monoclinic europium aluminum borate (space group C2)
functional: DFT (r2SCAN)
other spins edge below the valence band top: 0.12 eV
other spins edge above the conduction band bottom: 3.90 eV

KTl2UCl6 (space group C2/m)
functional: r²SCAN+U
other spins edge below the valence band top: 2.94 eV
other spins edge above the conduction band bottom: 0.02 eV